Relaxed structures from a DFT study of these cases:
- an O vacancy with added H near the interface of amorphous La2O3 on amorphous SiO2
- an O vacancy near the interface of amorphous La2O3 on amorphous SiO2

They can include metastable forms and reference structures, such as a clean host or a free molecule. Learned potentials proposed many of the starting structures, and made any amorphous part.

A periodic cell (HLa36O123Si35, charge +2, net moment 1 μB), relaxed in r2SCAN:
195
Lattice="11 0 0 0 11 0 0 0 26.0342" pbc="T T T"
O 4.506 5.79 0.021
Si 1.334 3.87 0.052
O 5.711 8.098 0.26
O 0.884 8.184 0.299
La 1.303 0.822 0.422
O 7.377 10.842 0.528
O 9.928 0.457 0.797
La 8.691 2.956 0.767
O 2.72 3.338 0.792
La 10.309 6.412 0.838
O 0.097 3.293 0.931
O 2.983 10.359 1.032
La 2.773 7.098 1.33
O 6.004 3.306 1.533
O 8.757 4.99 2.155
La 7.223 9.039 2.379
O 5.348 10.61 2.373
O 0.871 6.108 2.555
O 9.501 8.392 2.618
La 6.43 5.369 2.724
O 1.248 0.847 2.868
O 8.509 2.035 2.894
O 4.086 5.816 2.916
La 10.029 0.018 3.247
La 2.71 3.942 3.208
La 6.223 1.618 3.341
O 2.615 8.301 3.381
La 3.132 10.581 3.383
O 6.359 7.538 3.962
O 3.815 2.199 4.126
La 9.67 3.967 4.138
La 0.2 7.604 4.189
O 7.865 10.292 4.341
O 6.858 4.07 4.512
O 1.014 3.77 4.78
La 3.986 7.207 4.941
O 0.283 9.867 4.949
O 10.2 1.718 4.982
La 1.393 1.578 5.519
O 3.591 5.008 5.619
O 9.964 5.788 5.65
O 6.158 1.429 5.692
La 7.417 8.48 5.931
O 3.046 10.627 5.92
O 1.778 7.398 6.141
La 8.366 1.087 6.188
La 5.306 3.55 6.184
La 1.459 5.122 6.737
O 5.288 8.17 6.828
La 1.313 9.51 7.046
O 7.341 10.377 7.448
La 4.868 10.614 7.494
O 1.571 2.683 7.605
O 8.694 3.038 7.583
O 10.464 0.226 7.788
La 8.844 5.605 7.807
O 8.79 7.946 7.783
O 6.294 4.976 8.076
O 5.072 1.996 8.286
O 10.958 5.099 8.606
O 2.872 10.02 8.68
O 2.955 5.247 8.866
La 9.004 9.976 8.929
La 10.591 2.582 8.975
La 4.89 6.761 8.998
La 3.187 2.794 9.341
La 7.024 2.96 9.29
O 5.352 9.093 9.843
O 8.826 1.261 10.102
O 8.572 4.528 10.164
La 1.284 5.752 10.45
O 1.168 3.444 10.69
La 3.136 9.806 10.873
O 2.8 1.129 11.006
O 6.191 6.573 11.141
O 3.222 7.213 11.055
H 9.762 9.073 11.091
O 4.237 3.772 11.499
O 8.974 9.546 11.498
O 6.651 2.446 11.645
La 6.537 8.762 11.686
La 8.107 5.296 12.157
La 8.645 1.204 12.3
Si 5.449 3.184 12.43
O 5.097 10.544 12.4
La 2.088 2.481 12.601
O 10.643 6.216 12.723
La 4.29 6.085 12.751
O 0.068 1.394 13.1
O 1.956 4.997 13.122
O 1.59 9.572 13.067
O 6.028 4.465 13.223
O 8.958 3.329 13.315
O 4.689 2.074 13.393
La 10.352 8.599 13.437
O 8.214 7.566 13.503
Si 4.871 0.469 13.682
Si 0.624 5.556 13.836
O 5.682 7.74 13.856
O 9.531 10.675 14.183
O 3.412 0.153 14.348
Si 10.678 0.763 14.548
Si 2.161 10.126 14.466
O 6.184 0.344 14.65
Si 7.073 7.719 14.671
Si 9.544 3.475 14.811
O 10.855 4.462 14.762
O 1.022 6.845 14.847
O 0.959 10.974 15.219
O 2.652 8.836 15.335
O 10.048 2.029 15.392
O 3.574 6.255 15.392
O 7.345 9.112 15.464
O 8.347 4.109 15.716
Si 2.327 7.309 15.725
O 7.311 6.543 15.752
Si 6.719 10.515 15.952
O 5.664 4.624 16.214
Si 7.239 5.077 16.409
Si 4.255 5.306 16.603
O 7.837 0.356 16.755
O 3.103 4.22 16.936
O 5.428 10.267 16.89
O 2.122 7.27 17.323
O 0.956 2.832 17.746
O 4.49 6.322 17.841
O 7.611 5.14 17.989
Si 8.281 1.126 18.104
O 9.889 1.292 18.185
O 7.57 2.577 18.198
Si 2.37 3.477 18.183
Si 3.361 7.363 18.395
Si 5.183 9.854 18.432
O 3.938 8.845 18.482
O 3.397 2.329 18.656
Si 10.754 2.52 18.799
Si 8.141 3.921 18.918
O 9.761 3.801 18.951
O 6.545 9.148 18.999
O 4.815 0.175 19.287
O 7.824 0.351 19.434
O 1.955 4.515 19.362
Si 3.746 1.255 19.812
O 2.874 6.9 19.832
Si 7.589 9.877 20.013
O 9.038 9.18 20.224
O 2.409 0.478 20.285
O 0.384 2.157 20.251
O 7.583 4.059 20.424
Si 2.504 5.492 20.525
O 4.383 2.111 21.039
Si 1.087 0.963 21.103
O 3.841 4.772 21.071
O 0.332 8.182 21.179
O 0.009 10.777 21.194
Si 10.242 9.368 21.318
O 6.779 10.008 21.397
O 1.482 5.897 21.723
Si 4.374 3.492 21.875
Si 7.421 3.815 22.003
Si 1.329 7.451 22.228
O 2.858 8.056 22.236
O 5.847 3.824 22.416
O 1.625 1.492 22.535
O 8.009 2.371 22.479
O 8.101 5.02 22.82
O 9.523 9.319 22.756
Si 6.288 10.043 22.898
O 4.732 9.664 23.148
O 3.457 3.32 23.207
O 6.379 0.525 23.541
Si 3.855 8.323 23.458
O 0.797 7.733 23.728
Si 2.429 2.157 23.771
O 4.905 7.156 23.824
O 7.153 9.002 23.783
Si 7.553 1.628 23.855
Si 8.734 8.668 23.976
O 8.963 7.094 24.138
Si 8.275 5.627 24.304
O 8.807 0.83 24.519
O 1.314 2.928 24.691
O 0.944 10.316 24.699
O 3.357 1.3 24.787
O 3.007 8.611 24.827
O 6.977 2.657 24.933
Si 1.3 8.797 24.909
O 6.829 5.878 25.048
O 9.195 4.811 25.3
Si 5.511 6.815 25.318
O 9.18 9.306 25.393
La 4.855 3.526 25.626
Si 8.82 10.839 25.844
O 1.345 5.449 25.897
La 4.863 10.459 26.003

A periodic cell (HLa36O123Si35, charge -1), relaxed in r2SCAN:
195
Lattice="11 0 0 0 11 0 0 0 26.0342" pbc="T T T"
La 4.861 10.467 0.04
Si 1.329 3.901 0.089
O 5.681 8.106 0.243
O 0.892 8.214 0.32
La 1.287 0.856 0.471
O 7.359 10.847 0.527
O 9.919 0.446 0.812
La 8.684 3 0.83
O 2.704 3.353 0.835
O 0.088 3.271 0.916
La 10.286 6.475 0.987
O 2.971 10.41 1.052
La 2.764 7.077 1.394
O 6.051 3.299 1.551
O 8.759 4.989 2.233
La 7.215 9.029 2.431
O 5.346 10.598 2.392
O 0.865 6.146 2.63
O 9.49 8.346 2.619
La 6.429 5.357 2.805
O 1.225 0.86 2.878
O 8.539 2.032 2.878
O 4.077 5.785 2.897
La 10.013 0.025 3.297
La 2.72 3.887 3.322
O 2.641 8.316 3.393
La 3.122 10.621 3.449
La 6.287 1.567 3.465
O 6.357 7.524 3.966
O 3.903 2.13 4.077
La 9.607 3.943 4.306
La 0.207 7.614 4.337
O 7.833 10.327 4.312
O 6.892 4.039 4.532
O 1.005 3.679 4.849
O 10.137 1.674 5.016
La 3.969 7.23 4.987
O 0.272 9.882 5.018
O 3.61 4.966 5.573
La 1.287 1.504 5.675
O 10.029 5.789 5.676
O 6.233 1.429 5.787
O 3.102 10.526 5.893
La 7.398 8.517 6.002
O 1.812 7.412 6.171
La 5.354 3.576 6.271
La 8.446 1.026 6.422
La 1.497 5.09 6.81
O 5.258 8.166 6.809
La 1.345 9.562 7.194
O 8.721 3.122 7.487
La 4.899 10.636 7.535
O 1.516 2.683 7.629
O 8.925 7.991 7.602
O 7.361 10.31 7.58
O 10.512 0.21 7.75
La 8.896 5.692 7.938
O 6.359 5.02 8.021
O 5.057 2.072 8.268
O 10.989 5.068 8.626
O 2.866 10.724 8.698
O 2.972 5.189 8.813
La 4.825 6.683 9.032
La 10.542 2.66 9.075
La 9.142 9.814 9.104
La 7.024 2.975 9.27
La 3.092 2.476 9.406
O 5.123 9.057 9.738
O 8.757 1.336 9.951
O 8.641 4.424 10.129
La 1.349 5.763 10.462
O 1.167 3.388 10.721
H 8.81 7.451 10.675
La 3.016 9.806 10.816
O 6.087 6.467 11.097
O 3.234 7.136 11.052
O 2.793 1.081 11.242
O 6.518 2.403 11.549
O 4.129 3.744 11.517
O 8.537 9.95 11.46
La 6.506 8.741 11.572
La 8.119 5.409 12.05
La 8.517 1.171 12.203
Si 5.378 3.165 12.398
O 5.08 10.512 12.365
La 10.195 8.714 12.638
La 2.015 2.525 12.698
O 10.656 6.24 12.676
La 4.297 6.069 12.764
O 10.969 1.405 12.976
O 1.548 9.553 13.012
O 8.858 3.395 13.25
O 5.999 4.43 13.184
O 1.941 5.032 13.151
O 4.665 2.054 13.406
O 8.198 7.645 13.432
Si 4.826 0.436 13.635
Si 0.584 5.596 13.832
O 5.686 7.738 13.851
O 9.523 10.604 14.066
O 3.395 0.088 14.332
Si 10.607 0.731 14.415
Si 2.082 10.122 14.408
O 6.136 0.324 14.632
Si 7.102 7.753 14.62
Si 9.485 3.467 14.717
O 10.81 4.438 14.693
O 0.984 6.778 14.929
O 0.953 0.092 15.119
O 9.963 2 15.276
O 2.542 8.862 15.348
O 3.565 6.321 15.424
O 7.304 9.102 15.512
O 8.335 4.074 15.726
O 7.375 6.546 15.684
Si 2.263 7.331 15.733
Si 6.696 10.524 15.922
O 5.666 4.689 16.216
Si 7.261 5.102 16.363
Si 4.264 5.379 16.603
O 7.813 0.393 16.72
O 5.43 10.313 16.919
O 3.126 4.278 16.966
O 2.114 7.305 17.352
O 0.975 2.873 17.745
O 4.503 6.376 17.863
O 7.618 5.172 17.965
Si 8.282 1.16 18.05
O 9.892 1.335 18.141
O 7.569 2.606 18.198
Si 2.384 3.524 18.188
Si 3.357 7.407 18.398
Si 5.182 9.892 18.447
O 3.932 8.892 18.52
O 3.404 2.368 18.664
Si 10.756 2.552 18.77
O 9.77 3.836 18.928
Si 8.147 3.957 18.892
O 6.531 9.179 19.044
O 4.82 0.213 19.313
O 7.849 0.381 19.391
O 1.958 4.54 19.389
Si 3.754 1.299 19.822
O 2.877 6.936 19.842
Si 7.593 9.934 20.017
O 0.369 2.182 20.233
O 9.036 9.223 20.241
O 2.415 0.529 20.3
O 7.624 4.089 20.419
Si 2.508 5.534 20.537
O 4.392 2.16 21.043
Si 1.088 1.014 21.109
O 3.843 4.819 21.09
O 0.311 8.214 21.199
O 0.025 10.813 21.199
Si 10.239 9.416 21.336
O 6.808 10.127 21.408
O 1.48 5.938 21.732
Si 4.389 3.537 21.888
Si 7.449 3.829 21.999
Si 1.32 7.49 22.247
O 2.839 8.111 22.231
O 5.872 3.876 22.385
O 1.619 1.564 22.536
O 8.002 2.369 22.47
O 8.152 4.999 22.841
O 9.52 9.397 22.77
Si 6.277 10.108 22.9
O 4.721 9.71 23.093
O 3.481 3.352 23.216
Si 3.844 8.383 23.45
O 6.352 0.578 23.568
O 0.798 7.765 23.746
Si 2.434 2.206 23.79
O 4.887 7.207 23.797
O 7.139 9.052 23.764
Si 7.549 1.662 23.874
O 8.942 7.133 24.037
Si 8.718 8.708 23.966
Si 8.283 5.669 24.311
O 8.792 0.838 24.526
O 1.332 3.001 24.692
O 0.925 10.346 24.709
O 3.349 1.332 24.794
O 3.007 8.672 24.818
O 6.992 2.719 24.925
Si 1.298 8.833 24.937
O 6.817 5.931 24.999
Si 5.484 6.833 25.293
O 9.186 4.911 25.36
O 9.157 9.314 25.394
La 4.851 3.516 25.723
Si 8.806 10.85 25.862
O 1.325 5.479 25.965
O 4.478 5.793 25.997

A periodic cell (HLa36O123Si35, charge -3), relaxed in r2SCAN:
195
Lattice="11 0 0 0 11 0 0 0 26.0342" pbc="T T T"
Si 1.312 3.962 0.014
O 4.578 5.74 0.103
La 4.906 10.527 0.132
O 0.905 8.219 0.293
O 5.835 8.017 0.38
La 1.475 0.879 0.529
O 7.493 10.843 0.613
O 10.05 0.477 0.786
La 8.713 3.038 0.837
O 2.661 3.446 0.79
O 0.095 3.359 0.896
La 10.358 6.46 0.962
O 3.001 10.126 1.105
La 2.842 7.25 1.385
O 6.311 3.456 1.534
O 8.83 5.007 2.284
La 7.285 8.992 2.446
O 0.996 6.174 2.582
O 9.616 8.348 2.6
O 5.46 10.434 2.551
La 6.432 5.446 2.746
O 1.29 0.862 2.912
O 8.507 1.974 2.901
O 4.084 5.855 2.95
La 6.237 1.651 3.234
La 2.606 4.056 3.238
La 10.076 0.026 3.268
O 2.622 8.364 3.448
La 3.241 10.64 3.435
O 6.398 7.531 4.048
La 0.215 7.62 4.295
La 9.495 3.961 4.362
O 8.007 10.195 4.423
O 3.596 2.368 4.468
O 6.781 4.024 4.467
O 0.91 3.863 4.804
O 10.204 1.7 4.978
La 3.982 7.293 5.011
O 0.241 9.85 5.03
La 1.416 1.65 5.536
O 6.123 1.348 5.63
O 3.567 5.122 5.657
O 9.817 5.908 5.656
O 3.091 10.52 5.88
La 7.431 8.476 6.03
La 5.185 3.484 6.125
La 8.367 1 6.212
O 1.76 7.483 6.262
La 1.468 5.162 6.811
O 5.262 8.178 6.864
La 1.298 9.65 7.132
O 8.645 3.093 7.384
La 4.867 10.66 7.495
O 1.5 2.75 7.589
O 7.358 10.381 7.559
O 10.454 0.285 7.764
O 8.818 7.972 7.807
La 8.78 5.662 7.904
O 6.261 4.987 8.056
O 4.953 2.064 8.204
O 10.896 5.1 8.561
O 2.813 10.759 8.662
O 2.865 5.237 8.838
La 10.464 2.647 8.946
La 4.757 6.686 8.967
La 9.119 9.915 9.061
La 6.942 2.925 9.179
La 3.026 2.608 9.383
O 5.045 9.137 9.736
H 0.619 9.052 9.829
O 8.735 1.317 9.963
O 8.563 4.321 10.03
La 1.085 5.847 10.463
O 1.02 3.485 10.694
La 2.945 9.9 10.768
O 6.101 6.551 11.005
O 9.821 6.953 11.033
O 3.126 7.219 10.998
O 2.659 1.181 11.201
O 8.444 9.839 11.361
O 6.401 2.376 11.508
O 4.043 3.779 11.502
La 6.356 8.8 11.57
La 8.171 5.431 11.925
La 8.43 1.149 12.167
Si 5.297 3.182 12.373
O 4.948 10.561 12.372
La 10.15 8.566 12.549
La 1.852 2.648 12.659
La 4.192 6.09 12.678
O 10.915 1.332 12.926
O 1.51 9.519 12.924
O 5.923 4.457 13.13
O 1.837 5.178 13.078
O 8.825 3.377 13.184
O 4.564 2.091 13.409
O 8.138 7.596 13.387
Si 4.699 0.475 13.652
O 5.622 7.722 13.823
Si 0.443 5.69 13.86
O 9.37 10.581 13.97
O 3.269 0.094 14.341
Si 10.501 0.648 14.345
Si 1.995 10.061 14.348
Si 9.491 3.424 14.642
O 10.9 4.255 14.615
Si 7.046 7.727 14.573
O 6.005 0.334 14.658
O 0.805 10.944 15.073
O 9.865 1.923 15.207
O 1.001 6.553 15.215
O 2.484 8.781 15.249
O 7.25 9.104 15.433
O 3.637 6.322 15.456
O 8.376 4.098 15.663
O 7.332 6.56 15.682
Si 2.292 7.277 15.784
Si 6.633 10.502 15.898
O 5.71 4.646 16.233
Si 7.298 5.096 16.333
Si 4.327 5.373 16.619
O 7.752 0.363 16.711
O 5.403 10.233 16.93
O 3.18 4.288 17.003
O 2.23 7.378 17.405
O 1.039 2.837 17.702
O 7.681 5.159 17.934
O 4.59 6.363 17.888
Si 8.301 1.143 18.005
O 9.916 1.318 18.032
O 7.599 2.594 18.163
Si 2.421 3.512 18.196
Si 3.454 7.386 18.457
Si 5.247 9.877 18.485
O 3.451 2.369 18.686
Si 10.793 2.512 18.691
O 4.032 8.857 18.677
O 9.822 3.804 18.858
Si 8.199 3.938 18.861
O 6.628 9.199 19.042
O 4.892 0.226 19.308
O 7.942 0.389 19.384
O 1.949 4.504 19.4
Si 3.807 1.288 19.833
O 2.931 6.87 19.867
Si 7.679 9.949 20.029
O 0.383 2.121 20.154
O 9.113 9.215 20.232
O 2.462 0.506 20.278
O 7.713 4.059 20.398
Si 2.517 5.483 20.558
Si 1.126 1.003 21.072
O 4.438 2.119 21.067
O 3.844 4.75 21.095
O 0.397 8.204 21.182
O 0.083 10.793 21.194
Si 10.309 9.391 21.339
O 6.896 10.14 21.416
O 1.487 5.908 21.742
Si 4.434 3.5 21.913
Si 7.51 3.806 21.986
O 5.928 3.871 22.328
Si 1.38 7.471 22.26
O 2.925 8.011 22.258
O 1.634 1.619 22.469
O 8.044 2.34 22.46
O 8.211 4.982 22.82
O 9.576 9.376 22.759
Si 6.329 10.093 22.905
O 4.781 9.655 23.028
O 3.541 3.314 23.242
Si 3.909 8.352 23.49
O 6.384 0.565 23.569
O 0.819 7.814 23.724
Si 2.428 2.203 23.773
O 7.202 9.046 23.764
Si 7.594 1.642 23.881
O 4.935 7.198 23.924
O 8.998 7.123 24.014
Si 8.778 8.7 23.973
Si 8.335 5.657 24.298
O 8.829 0.801 24.519
O 1.321 3.019 24.642
O 0.965 10.39 24.728
O 3.291 1.274 24.756
O 3.02 8.691 24.799
O 7.056 2.714 24.914
Si 1.326 8.873 24.931
O 6.888 5.916 24.985
O 9.252 4.898 25.331
Si 5.563 6.773 25.404
O 9.231 9.312 25.391
La 4.855 3.324 25.84
O 1.307 5.536 25.847
Si 8.91 10.853 25.885

A periodic cell (HLa36O123Si35, charge -2, net moment 1 μB), relaxed in r2SCAN:
195
Lattice="11 0 0 0 11 0 0 0 26.0342" pbc="T T T"
O 4.568 5.718 0.043
Si 1.354 3.923 0.053
La 4.886 10.508 0.09
O 5.767 8.026 0.345
O 0.927 8.208 0.323
La 1.375 0.872 0.483
O 7.444 10.812 0.592
O 9.994 0.457 0.793
La 8.711 3.025 0.83
O 2.7 3.354 0.82
O 0.11 3.321 0.896
La 10.344 6.457 0.966
O 2.973 10.317 1.089
La 2.833 7.121 1.375
O 6.249 3.413 1.54
O 8.814 5.001 2.254
La 7.242 9.009 2.456
O 5.383 10.497 2.499
O 0.948 6.144 2.613
O 9.555 8.32 2.592
La 6.443 5.413 2.749
O 1.273 0.902 2.907
O 8.526 2.002 2.888
O 4.086 5.8 2.926
La 10.044 0.03 3.269
La 6.223 1.63 3.298
La 2.638 3.954 3.284
O 2.651 8.317 3.418
La 3.142 10.604 3.458
O 6.367 7.529 4.028
O 3.939 2.309 4.132
La 9.518 3.942 4.333
La 0.204 7.61 4.284
O 7.95 10.223 4.396
O 6.881 4.081 4.508
O 0.944 3.731 4.846
O 10.151 1.663 4.991
La 3.975 7.211 4.988
O 0.296 9.872 4.975
O 3.542 5 5.595
O 6.202 1.399 5.68
La 1.284 1.554 5.662
O 9.94 5.845 5.66
O 3.041 10.628 5.893
La 7.389 8.496 6.035
La 5.266 3.506 6.142
O 1.785 7.433 6.207
La 8.387 0.996 6.302
La 1.435 5.128 6.794
O 5.222 8.179 6.841
La 1.293 9.56 7.148
O 8.673 3.1 7.411
La 4.841 10.641 7.54
O 1.477 2.741 7.642
O 7.34 10.341 7.587
O 10.492 0.244 7.728
O 8.867 7.974 7.727
La 8.793 5.65 7.888
O 6.258 4.978 8.036
O 4.938 2.054 8.21
O 10.898 5.122 8.575
O 2.792 10.512 8.644
O 2.867 5.259 8.833
La 10.472 2.686 9.036
La 4.754 6.725 9.005
La 9.136 9.879 9.069
La 6.947 2.918 9.193
La 3.063 2.774 9.399
O 5.082 9.136 9.748
O 8.734 1.304 9.947
H 0.597 9.017 9.871
O 8.574 4.316 10.026
La 1.061 5.91 10.484
O 1.023 3.555 10.718
La 2.947 9.903 10.806
O 6.106 6.563 11.007
O 9.792 6.984 11.014
O 3.132 7.239 11.006
O 2.65 1.226 11.119
O 8.46 9.846 11.359
O 6.42 2.402 11.517
O 4.069 3.813 11.512
La 6.371 8.812 11.595
La 8.174 5.444 11.928
La 8.438 1.153 12.174
Si 5.318 3.206 12.386
O 4.956 10.587 12.368
La 10.152 8.579 12.569
La 1.875 2.65 12.656
La 4.196 6.105 12.707
O 10.93 1.35 12.919
O 1.51 9.531 12.937
O 5.94 4.48 13.145
O 1.869 5.173 13.096
O 8.832 3.388 13.175
O 4.569 2.109 13.402
O 8.145 7.598 13.396
Si 4.709 0.494 13.654
Si 0.463 5.696 13.845
O 5.631 7.736 13.829
O 9.383 10.602 13.958
O 3.269 0.118 14.324
Si 10.513 0.671 14.342
Si 2 10.079 14.359
Si 9.491 3.444 14.638
O 10.894 4.284 14.612
Si 7.054 7.738 14.585
O 6.012 0.35 14.658
O 0.811 10.967 15.076
O 9.871 1.943 15.199
O 0.994 6.601 15.182
O 2.496 8.808 15.264
O 7.262 9.123 15.425
O 3.628 6.337 15.456
O 8.368 4.112 15.653
O 7.335 6.575 15.694
Si 2.287 7.298 15.784
Si 6.637 10.514 15.9
O 5.704 4.663 16.228
Si 7.293 5.106 16.335
Si 4.319 5.385 16.62
O 7.756 0.373 16.713
O 5.404 10.237 16.923
O 3.172 4.298 16.998
O 2.215 7.382 17.405
O 1.03 2.853 17.706
O 7.676 5.163 17.935
O 4.577 6.372 17.89
Si 8.3 1.15 18.01
O 9.914 1.327 18.037
O 7.594 2.6 18.166
Si 2.419 3.52 18.192
Si 3.442 7.397 18.456
Si 5.242 9.882 18.478
O 3.447 2.37 18.673
Si 10.789 2.521 18.697
O 4.02 8.87 18.667
O 9.815 3.811 18.872
Si 8.194 3.944 18.862
O 6.619 9.202 19.039
O 4.892 0.232 19.301
O 7.939 0.393 19.388
O 1.963 4.508 19.406
Si 3.807 1.295 19.821
O 2.924 6.887 19.872
Si 7.669 9.952 20.027
O 0.383 2.126 20.159
O 9.1 9.218 20.245
O 2.467 0.516 20.284
O 7.698 4.065 20.398
Si 2.527 5.492 20.558
Si 1.126 1.006 21.07
O 4.442 2.133 21.053
O 3.861 4.771 21.099
O 0.373 8.195 21.209
O 0.089 10.79 21.195
Si 10.301 9.397 21.345
O 6.874 10.142 21.413
O 1.502 5.908 21.752
Si 4.439 3.508 21.902
Si 7.51 3.804 21.983
O 5.93 3.863 22.349
Si 1.37 7.465 22.269
O 2.902 8.048 22.262
O 1.626 1.619 22.477
O 8.05 2.337 22.453
O 8.213 4.973 22.825
O 9.573 9.395 22.771
Si 6.321 10.103 22.904
O 4.773 9.671 23.068
O 3.548 3.315 23.235
Si 3.897 8.358 23.486
O 6.376 0.576 23.569
Si 2.438 2.204 23.765
O 0.831 7.77 23.754
O 7.192 9.055 23.766
Si 7.596 1.643 23.869
O 4.926 7.192 23.886
O 8.992 7.124 23.994
Si 8.769 8.7 23.965
Si 8.338 5.66 24.292
O 8.815 0.789 24.521
O 3.292 1.268 24.75
O 1.348 3.026 24.656
O 0.944 10.352 24.723
O 3.032 8.682 24.825
O 7.073 2.727 24.905
Si 1.329 8.843 24.946
O 6.891 5.927 24.991
O 9.257 4.912 25.337
Si 5.547 6.775 25.366
O 9.212 9.292 25.398
La 4.885 3.349 25.773
O 1.378 5.503 25.93
Si 8.866 10.83 25.878

A periodic cell (HLa36O123Si35, charge -1), relaxed in r2SCAN:
195
Lattice="11 0 0 0 11 0 0 0 26.0342" pbc="T T T"
La 4.877 10.457 0.038
Si 1.354 3.89 0.075
O 5.72 8.097 0.243
O 0.921 8.204 0.314
La 1.306 0.846 0.46
O 7.379 10.839 0.53
O 9.938 0.441 0.805
La 8.696 2.99 0.81
O 2.725 3.345 0.831
O 0.108 3.264 0.898
La 10.305 6.461 0.954
O 2.987 10.403 1.053
La 2.783 7.067 1.393
O 6.09 3.292 1.538
O 8.769 4.983 2.213
La 7.225 9.016 2.44
O 5.362 10.589 2.393
O 0.88 6.133 2.613
O 9.503 8.33 2.6
La 6.439 5.347 2.797
O 1.238 0.86 2.878
O 8.552 2.026 2.866
O 4.085 5.764 2.9
La 10.027 0.023 3.288
La 2.702 3.87 3.321
La 6.296 1.562 3.448
O 2.66 8.308 3.399
La 3.127 10.63 3.452
O 3.954 2.153 4.041
O 6.364 7.512 3.986
La 9.598 3.929 4.283
La 0.188 7.596 4.303
O 7.843 10.306 4.325
O 6.904 4.027 4.527
O 0.986 3.666 4.86
O 10.126 1.661 5.007
La 3.971 7.198 4.977
O 0.247 9.852 5.006
O 3.582 4.946 5.567
O 9.98 5.807 5.638
La 1.246 1.507 5.748
O 6.209 1.403 5.79
O 3.033 10.608 5.884
La 7.377 8.524 6.03
La 5.327 3.548 6.245
O 1.803 7.404 6.182
La 8.431 1.016 6.404
La 1.46 5.099 6.806
O 5.228 8.191 6.807
La 1.317 9.521 7.166
O 8.682 3.103 7.458
La 4.852 10.663 7.549
O 7.359 10.318 7.609
O 10.508 0.222 7.726
O 1.464 2.736 7.678
O 8.867 7.961 7.686
La 8.809 5.636 7.879
O 6.281 4.978 8.025
O 4.953 2.072 8.26
O 10.917 5.134 8.578
O 2.799 10.545 8.639
O 2.893 5.262 8.814
La 4.761 6.744 9.034
La 10.484 2.716 9.114
La 9.162 9.83 9.089
La 6.964 2.916 9.259
La 3.069 2.78 9.435
O 5.083 9.144 9.741
H 0.655 8.962 9.771
O 8.735 1.302 9.957
O 8.599 4.331 10.043
La 1.069 5.947 10.494
O 1.036 3.586 10.745
La 2.956 9.922 10.808
O 6.122 6.578 11.011
O 9.81 7.025 11.016
O 3.15 7.243 10.995
O 2.635 1.237 11.139
O 8.479 9.843 11.367
O 4.088 3.821 11.524
O 6.438 2.407 11.559
La 6.379 8.826 11.606
La 8.195 5.462 11.953
La 8.448 1.145 12.203
Si 5.33 3.219 12.413
O 4.966 10.612 12.35
La 10.156 8.582 12.62
La 1.879 2.671 12.689
La 4.204 6.117 12.724
O 10.939 1.355 12.925
O 1.522 9.532 12.932
O 1.874 5.2 13.089
O 8.849 3.39 13.175
O 5.951 4.5 13.161
O 4.571 2.122 13.419
O 8.14 7.606 13.402
Si 4.724 0.503 13.652
Si 0.464 5.698 13.848
O 5.63 7.76 13.828
O 9.399 10.604 13.97
O 3.291 0.111 14.322
Si 10.531 0.675 14.353
Si 2.018 10.077 14.357
O 6.042 0.355 14.635
Si 9.506 3.446 14.641
O 10.921 4.271 14.605
Si 7.049 7.749 14.594
O 0.832 10.969 15.074
O 9.882 1.945 15.206
O 0.991 6.61 15.176
O 2.509 8.8 15.256
O 7.27 9.131 15.433
O 3.631 6.325 15.452
O 8.386 4.128 15.646
O 7.324 6.579 15.692
Si 2.292 7.293 15.782
Si 6.65 10.53 15.896
O 5.714 4.655 16.232
Si 7.301 5.11 16.335
Si 4.323 5.371 16.618
O 7.77 0.385 16.71
O 5.403 10.269 16.905
O 3.175 4.28 16.984
O 2.217 7.374 17.401
O 1.033 2.837 17.726
O 7.698 5.175 17.93
O 4.576 6.357 17.889
Si 8.304 1.161 18.013
O 9.92 1.324 18.068
O 7.607 2.615 18.155
Si 2.422 3.517 18.189
Si 3.449 7.395 18.447
Si 5.243 9.89 18.455
O 4.029 8.869 18.637
O 3.454 2.379 18.69
Si 10.797 2.517 18.73
O 9.824 3.808 18.904
Si 8.204 3.954 18.86
O 6.626 9.209 19.004
O 4.893 0.229 19.299
O 7.916 0.412 19.39
O 1.963 4.524 19.387
Si 3.812 1.291 19.824
O 2.938 6.898 19.872
Si 7.661 9.958 20.002
O 0.397 2.126 20.195
O 9.098 9.241 20.229
O 2.474 0.509 20.291
O 7.681 4.081 20.391
Si 2.53 5.499 20.542
Si 1.143 0.994 21.092
O 4.448 2.122 21.066
O 3.855 4.764 21.088
O 0.342 8.181 21.199
O 0.1 10.782 21.223
Si 10.29 9.399 21.337
O 6.856 10.121 21.388
O 1.51 5.911 21.744
Si 4.436 3.508 21.892
Si 7.496 3.828 21.971
Si 1.353 7.465 22.248
O 2.867 8.097 22.231
O 5.92 3.881 22.358
O 1.671 1.574 22.511
O 8.041 2.37 22.46
O 8.191 5.003 22.818
O 9.555 9.378 22.764
Si 6.312 10.102 22.877
O 4.757 9.698 23.068
O 3.55 3.326 23.237
Si 3.876 8.378 23.442
O 6.381 0.572 23.544
O 0.831 7.749 23.747
O 7.169 9.046 23.748
Si 2.475 2.191 23.784
O 4.913 7.2 23.801
Si 7.572 1.66 23.858
Si 8.746 8.701 23.96
O 8.97 7.126 24.051
Si 8.308 5.658 24.295
O 8.808 0.837 24.526
O 1.37 2.99 24.679
O 0.947 10.336 24.704
O 3.368 1.305 24.796
O 3.039 8.678 24.811
O 7.005 2.713 24.908
Si 1.329 8.825 24.93
O 6.84 5.914 24.983
O 9.21 4.891 25.34
Si 5.516 6.826 25.293
O 9.179 9.312 25.388
La 4.873 3.511 25.719
Si 8.822 10.845 25.858
O 1.352 5.469 25.951
O 4.513 5.789 26.009
